First-principles data

According to DFT (PBEsol), In4AlAs3Sb2 in Imm2 has a G_VRH of 25.06 GPa, an E_Hill of 64.80 GPa, a Hill-averaged Poisson ratio of 0.293, a Vickers hardness HV from an empirical formula of 3.784 GPa, an isotropic aggregate VP of 3.991 km s⁻¹ and a polycrystalline transverse sound velocity of 2.160 km s⁻¹. At the B1WC level, In2AlBAs4 in Amm2 (at 2 GPa) shows a volume of 21.8 Å3/atom. At the DFT (PBEsol) level, Ca2ZrMnO6 in Fm-3m (on the lattice of Sr2ZrMnO6) (remark: without LO-TO splitting) shows a maximum zone-center phonon frequency (no LO-TO splitting) of 827 cm-1. At the DFT (PBEsol) level, MgP2O6 in C2/m shows a calculated direct gap Eg,dir of 5.227 eV.